First-principles data

compound, case, method, remark, switching barrier E_b [meV per formula unit]
non-centrosymmetric orthorhombic Pca21 HfO₂ with S on 6.25% of the anion positions, "lowest unconstrained ferroelectric switching pathway identified for 32 f.u., Hf₃₂O₆₀S₄ supercell, zero external stress", r2SCAN meta-GGA, not checked against measurements, 28.6
polar Pca2₁ HfO₂ with cation-site fractions of 12.5% Y and 6.25% W, "mechanically free, single SQS configuration Hf₂₆Y₄W₂O₆₄, uniform polarization flip, spacer layers turn polar and polar layers turn into spacers", GGA-PBEsol, not checked against measurements; another path to the same state is lower, 67.9